DFT results

crystal & case & functional & remark & surface-normal component of the infrared intensity per cell [km/mol] \\
\hline
low-cristobalite SiO$_{2}$(101) (single-silanol coverage: 4.9 nm⁻²) & band of the antisymmetric C-H stretch of CH3 bonded to N (the lower in wavenumber of 2 such; 2 modes per cell) at the reacting site after the step O-H* + SiMe2(NMe2)2 → O-SiMe2(NMe2)* + HNMe2, 1.6 nm² cell & r²SCAN+rVV10 & not checked against measurements; the product may have lower forms & 15 \\